Calculated properties

r²SCAN gives rhombohedral C$_{5}$ScTa$_{4}$ (R$\bar{3}$m) a L* (CIELAB colour) of 67, an a* (CIELAB colour) of 8, a b* (CIELAB color) of 2 and a C* value in CIELAB color space of 8.